DFT results

At the BLYP level, B32 CdLi (111) (15.3 Å thin film) (remark: doubtful: it includes the strain energy of another functional's geometry) shows a surface energy σ of 0.7 J/m².